Computed values

Q: What does PBEsol give for neutral interstitial Ca in tetragonal CaScIn6 intermetallic (space group P4/mmm, no. 123) (32 atoms per supercell, pure elements as reference)?
A: The defect formation energy is 2.18 eV.

Q: What does r2SCAN give for the neutral O vacancy (site 3 of 5) in triclinic iron oxide (Fe9O10) (space group P-1, no. 2) (supercell size: 38 atoms, chemical potential limit: Fe-rich) (remark: not the ground state)?
A: The defect formation energy is 0.72 eV.

Q: What does r2SCAN give for the neutral Se vacancy (site 2 of 2) in triclinic Pb6S2Se3Te (space group P-1, no. 2) (36 atoms per supercell, pure elements as reference)?
A: The defect formation energy is 2.43 eV.

Q: What does AM05 give for neutral Mn on the Zr site (13-fold site) in tetragonal Zr3Mn2Au intermetallic (space group P4/mmm, no. 123) (24 atoms per supercell, pure elements as reference) (remark: doubtful: it includes the strain energy of another functional's geometry)?
A: The defect formation energy is 3.41 eV.

Q: What does r2SCAN give for a neutral Se vacancy in CdHg3SeTe3 (space group Amm2) (32-atom cell, from the pure elements)?
A: The defect formation energy is 2.18 eV.

Q: What does PBEsol give for the neutral N vacancy (5-fold site) in hexagonal Mg2ZnBN3 (space group P63/mmc, no. 194) (42 atoms per supercell, pure elements as reference)?
A: The defect formation energy is 3.09 eV.

Q: What does HSE06 give for the neutral Hf vacancy in rhombohedral strontium hafnium oxide (Sr4HfO6) (space group R-3c, no. 167) (44 atoms per supercell, pure elements as reference) (remark: doubtful: it includes the strain energy of another functional's geometry)?
A: The defect formation energy is 15.76 eV.

Task: estimate the PBEsol result for the neutral Sb vacancy in tetragonal GaB4P4Sb (space group I-4, no. 82) (40 atoms per supercell, pure elements as reference).
Answer: defect formation energy 4.00 eV

Q: What does r2SCAN+SOC give for the neutral Hf vacancy (next to 9 Ag and 1 Pd) in tetragonal Hf2PdAg3 intermetallic (space group P4mm, no. 99) (24 atoms per supercell, pure elements as reference)?
A: The defect formation energy is 1.38 eV.

Task: estimate the HSE06+D3(BJ) result for neutral interstitial Cu in trigonal Pt2S3Se (space group P3m1, no. 156) (36 atoms per supercell, pure elements as reference) (remark: doubtful: it includes the strain energy of another functional's geometry).
Answer: defect formation energy 1.16 eV

Task: estimate the r2SCAN result for the neutral La vacancy (site 2 of 2) in orthorhombic LaZnAl intermetallic (space group Imm2, no. 44) (24 atoms per supercell, pure elements as reference).
Answer: defect formation energy 2.96 eV

Q: What does r2SCAN give for the neutral Se vacancy (site 8 of 8) in trigonal Pt5Se8Te2 (space group P3m1, no. 156) (45 atoms per supercell, pure elements as reference) (remark: doubtful: it includes the strain energy of another functional's geometry)?
A: The defect formation energy is 1.67 eV.

Task: estimate the LDA result for a neutral Nb vacancy (site 1 of 6) in Nb6WC2N5 (space group P1) (28-atom cell, from the pure elements) (remark: doubtful: it includes the strain energy of another functional's geometry).
Answer: defect formation energy 4.68 eV

Task: estimate the HSE06 result for a neutral Zn vacancy (site 3 of 4) in Zn7SSe6 (space group Imm2) (28-atom cell, from the pure elements) (remark: doubtful: it includes the strain energy of another functional's geometry).
Answer: defect formation energy 4.35 eV

Task: estimate the MACE-MPA-0 (machine-learned potential) result for neutral Sn on the Pb site (site 3 of 6) in monoclinic Pb6Sn2Se7Te (space group Pm, no. 6) (32 atoms per supercell, pure elements as reference).
Answer: defect formation energy 0.24 eV

Q: What does PBEsol give for the neutral Rb vacancy in rhombohedral rubidium scandium indium bromide (Rb2ScInBr6) (space group R-3, no. 148) (30 atoms per supercell, pure elements as reference)?
A: The defect formation energy is 3.70 eV.